Computed values

compound; space group; case; theory; result
La₆In₂N(111) surface; Fm3̄m; 5.8-Å-thick slab; HISS; work function 3.00 eV
Sc₅Co; C2/m; -; PBEsol+DMFT; "largest lasting moment of a d shell in the paramagnet 0.213 μB; largest instantaneous moment of a d shell 1.433 μB; mass enhancement of the quasiparticles 1.057"
InGa3P2Sb2; P-4m2; neutral P vacancy, 32-atom cell, from the pure elements; DFT-r2SCAN; defect formation energy 2.94 eV
Sc₂In₃GaN₆(100) surface; C2/m; 9.6-Å-thick slab; DFT-HSE06; ionization potential 4.46 eV
InGa₃AlP₄Sb; Pm; -; DFT-r2SCAN; volume 22.9 Å³ per atom
Ga2Al3BN6; R3; neutral Al vacancy, 48-atom cell, from the pure elements; MACE-MPA-0+D3(BJ) (machine-learned potential); defect formation energy 7.01 eV
Ta₃Nb₃W; Cm; -; DFT-PBEsol; volume 17.3 Å³ per atom
ScMnFe2C; P4/mmm; -; DFT-r2SCAN; "density of states within about 0.4 eV of the Fermi level 0.630 states/eV per atom; spin polarisation near the Fermi level -27.28 %; largest spin moment on one atom 3.033 μB"